DFT results

Y3NiAl5 intermetallic (space group P-62m) by r2SCAN-L → density of states N(E) averaged over approximately EF ± 0.2 eV 0.324 states/eV per atom